First-principles data

(0001)-oriented WZ Al0.67Sc0.33N between two shorted SrIrO3(001) electrodes terminated by IrO2 planes, 8 cation planes thick, ordered alloy with zigzag chains of the rarer cation, cubic perovskite SrIrO3 strained to fit the film, single domain, polarity named as it started, at the interface that the polarization points away from | r2SCAN+rVV10 (remark: not checked against measurements; the electrode is strained by up to 5.1%; the film didn't stay uniform, so its phase and any polarization are only the starting ones; an electrode reconstructed; an interface reacted; the film reconstructed here) | N_contacts/A for Sc(film)–O(electrode) 8.4 per nm² | closest Sc(film)···O(electrode) contact 1.95 Å | mean interfacial bond length between film Sc and electrode O 2.14 Å | N_contacts/A for Al(film)–Ir(electrode) 2.4 per nm² | closest Al(film)···Ir(electrode) contact 2.32 Å | mean interfacial bond length between film Al and electrode Ir 2.71 Å